Calculated properties

| compound | case | method | electron affinity (EA) [eV] |
|---|---|---|---|
| WS2 | sheet | rev-vdW-DF2 | 4.01 |